Formula; System; Functional; Remark; Result
amorphous In-Ga-Zn-O (In:Ga:Zn = 4:2:3); "In atom (bonded to 5 O; 3.74 Å from the defect) at an O vacancy (charge 0; the missing O was bonded to 1 In, 1 Ga and 2 Zn; nearest metals Ga at 1.5 Å, Zn at 1.7 Å, Zn at 2.1 Å, In at 2.4 Å and Zn at 3.4 Å)"; HSE06 on r2SCAN geometries; "such values missed their lab check, which had only other elements; a learned potential made the glass"; quadrupole coupling constant C_Q of ¹¹⁵In 177 MHz
bare Pd(111); "Cl atom (in Cl3Si; bonded to Si, and to Pd of the surface) of reacted SiCl4 (split into Cl3Si (on Pd) and Cl (on Pd)), coverage 0.95 per nm²"; RPBE ΔSCF on r2SCAN+rVV10 geometries; "not checked against measurements; other products may be lower"; Cl 2p3/2 binding energy shift relative to Cl bonded to Si in gas-phase SiCl₄ (work function of the adsorbate-free surface added) -3.27 eV